Cu₃Ge (space group Pm3̄m, No. 221) by r²SCAN -> ρ(300 K) 5.9 μΩ·cm
PoSe2 (space group C2/m) by PET-MAD-S 1.6+D3(BJ) (machine-learned potential) (remark: without LO-TO splitting) -> maximum zone-center phonon frequency (no LO-TO splitting) 166 1/cm
YMn₂Sn₂ (space group Fmmm, No. 69) by PBEsol+DMFT -> largest paramagnetic-state d-shell local moment at long times 3.556 Bohr magnetons, maximum instantaneous local moment of a d shell 3.692 Bohr magnetons
CsCl₃ (space group R3̄m, No. 166) by LDA (remark: doubtful) -> mh* (harmonic average over directions) 2.253 m0
In₂Al₂PAs₃ (space group P3m1, No. 156) by PBEsol -> cell volume per atom 24.7 Å3/atom
MgLi2SnSe4 (space group I-4) by PET-OMAD-S (machine-learned potential) -> incompressibility 31 GPa
MoPtAl₂ (space group P4/mmm, No. 123), under biaxial strain of -1% in the (001) plane by r²SCAN -> cell volume per atom 14.6 Å3/atom
SiO2 (space group P21/c), +1.5% biaxial strain in the (100) plane by mTASK -> calculated E_gap 9.36 eV; vs measured: unstrained SiO2 (phase not stated): band gap 9.0 eV (indirect)
Li₂AgBiBr₆ (space group R3, No. 146), under biaxial strain of +1% in the (0001) plane by r²SCAN -> cell volume per atom 27.9 Å3/atom
Lu3C2 (space group P-3m1) by HSE06 (remark: without LO-TO splitting) -> maximum zone-center phonon frequency (no LO-TO splitting) 568 1/cm
Sn2STe (space group Pmn21) by AFQMC -> cohesive energy per atom 3.444 eV per atom
Ga₂TeSSe (space group Cc, No. 9) by LC-ωPBE -> polycrystalline shear modulus in the Voigt-Reuss-Hill approximation 20.26 GPa, VRH Young's modulus 49.73 GPa, highest phonon frequency at q = 0 for the cell used in the calculation 389.0 1/cm, νH 0.227, isotropic aggregate VP 3.582 km/s, S-wave velocity of the polycrystalline material 2.128 km/s
TaNbCo2Si2 (space group P-4m2), +0.75% biaxial strain in the (001) plane by r2SCAN+rVV10 -> calculated minimum direct band gap 1.534 eV
YPtInAl₄ (space group P4/mmm, No. 123) by SevenNet-l3i5 (machine-learned potential) -> polycrystalline shear modulus in the Voigt-Reuss-Hill approximation 30.76 GPa, VRH Young's modulus 83.14 GPa, c11 149.1 GPa, c12 61.87 GPa, c13 70.08 GPa, c33 135.9 GPa
KLiCu2Br4 (space group I222) by HSEsol -> cell volume per atom 27.0 Å3/atom
Sr₂Li₂CoO₂S₂ (space group I4/mmm, No. 139), +1.5% axial strain in the [001] direction by r²SCAN -> density of states N(E) averaged over approximately EF ± 0.2 eV 0.225 states/eV per atom, near-EF spin polarization -75.89 %, maximum spin magnetic moment on a single atom 2.200 Bohr magnetons, E_strained − E_unstrained 0.730 meV per atom, uniaxial stress (+ tensile, − compressive) 1.175 GPa